Simulation summary

Pb2Hg5SeTe6 (space group #160); PBEsol; D(E) averaged from about 0.4 eV below to about 0.4 eV above EF 0.421 states/eV per atom
SiGe8C7 (space group #156); HSE06; computed band gap 0.0 eV